First-principles data

formula, space group, functional, cell volume per atom [Å3/atom]
Co2HfSi2, "I4/mmm, No. 139", GGA-PBEsol, 12.9